Formula	System	Functional	Remark	Electronic spin-state splitting E_doublet − E_quartet [eV]
gaseous RhF⁺	quartet, cation of: rhodium monofluoride	r2SCAN-D4//ωB97X-D3(BJ)	the doublet is spin-contaminated, so the true gap may differ much	0.41
gaseous ReCl4	name: rhenium tetrachloride	B2GP-PLYP-D3(BJ)//ωB97X-D3(BJ)	-	0.15
gaseous TiClBr⁻	quartet, anion of: bromochlorotitanium	r2SCAN-D4//ωB97X-D3(BJ)	a ground state's spin is unsure; the ion may have a lower form	0.22
gaseous PdOCl	name: chlorooxopalladium	ωB97M-V//ωB97X-D3(BJ)	the doublet is spin-contaminated, so the true gap may differ much	0.34
gaseous Co(acac)2	name: bis(acetylacetonato)cobalt	B2GP-PLYP-D3(BJ)//ωB97X-D3(BJ)	-	0.65
gaseous W(O)Me	name: methyloxotungsten	ωB97M-V//ωB97X-D3(BJ)	the doublet is spin-contaminated, so the true gap may differ much	0.17
gaseous TaEt⁺	quartet, rearranged, cation of: ethyltantalum	PBE0-D3(BJ)//ωB97X-D3(BJ)	the doublet is spin-contaminated, so the true gap may differ much	0.33
gaseous WO(OMe)	name: methoxooxotungsten	B2GP-PLYP-D3(BJ)//ωB97X-D3(BJ)	the doublet is spin-contaminated, so the true gap may differ much	0.34
gaseous Ta(OMe)⁻	quartet, anion of: methoxotantalum	r2SCAN-D4//ωB97X-D3(BJ)	the doublet is spin-contaminated, so the true gap may differ much	0.41
gaseous Ir(OH)⁺	quartet, cation of: hydroxoiridium	PBE0-D3(BJ)//ωB97X-D3(BJ)	the doublet is spin-contaminated, so the true gap may differ much	0.32
gaseous TaH⁺	quartet, cation of: tantalum monohydride	ωB97M-V//ωB97X-D3(BJ)	the doublet is spin-contaminated, so the true gap may differ much	0.32
gaseous MoF4⁻	quartet, anion of: molybdenum tetrafluoride	PBE0-D3(BJ)//ωB97X-D3(BJ)	the doublet is spin-contaminated, so the true gap may differ much	0.52
gaseous Zr(SH)	name: (sulfanyl)zirconium	PBE0-D3(BJ)//ωB97X-D3(BJ)	the doublet is spin-contaminated, so the true gap may differ much; a ground state's spin is unsure; the neutral has a lower form	0.20
gaseous Ti(SH)	name: (sulfanyl)titanium	B2GP-PLYP-D3(BJ)//ωB97X-D3(BJ)	the doublet is spin-contaminated, so the true gap may differ much	0.35
gaseous CoMe(CO)⁺	quartet, cation of: carbonyl(methyl)cobalt	ωB97M-V//ωB97X-D3(BJ)	the doublet is spin-contaminated, so the true gap may differ much	0.26
gaseous NbFCl2⁻	quartet, anion of: dichlorofluoroniobium	ωB97M-V//ωB97X-D3(BJ)	the doublet is spin-contaminated, so the true gap may differ much	0.32
gaseous CoCl(CO)3⁺	quartet, cation of: tricarbonylchlorocobalt	r2SCAN-D4//ωB97X-D3(BJ)	a ground state's spin is unsure	-0.23
gaseous WFCl2	name: dichlorofluorotungsten	PBE0-D3(BJ)//ωB97X-D3(BJ)	the doublet is spin-contaminated, so the true gap may differ much	0.43
gaseous FeF(CO)2	name: dicarbonylfluoroiron	B2GP-PLYP-D3(BJ)//ωB97X-D3(BJ)	a ground state's spin is unsure; spin-contaminated	-0.37
gaseous Ru(PMe3)⁺	quartet, cation of: (trimethylphosphine)ruthenium	ωB97M-V//ωB97X-D3(BJ)	the doublet is spin-contaminated, so the true gap may differ much	0.45
gaseous Zr(MeCp)2⁻	quartet, anion of: bis(methylcyclopentadienyl)zirconium	r2SCAN-D4//ωB97X-D3(BJ)	-	0.37
gaseous VOF⁻	quartet, anion of: fluorooxovanadium	B2GP-PLYP-D3(BJ)//ωB97X-D3(BJ)	the doublet is spin-contaminated, so the true gap may differ much	0.46
gaseous TaF⁺	quartet, cation of: tantalum monofluoride	PBE0-D3(BJ)//ωB97X-D3(BJ)	the doublet is spin-contaminated, so the true gap may differ much	0.48
gaseous RhClBr	name: bromochlororhodium	PBE0-D3(BJ)//ωB97X-D3(BJ)	-	0.50